Formula  Symmetry  Functional  Remark  Energy of mixing from TaTiN2 and TaTiP2 in the P4/mmm structure [meV/atom]
Ta2Ti2PN3  I4/mmm  LDA  doubtful: the cell and its end members may not have kept one structure  284.6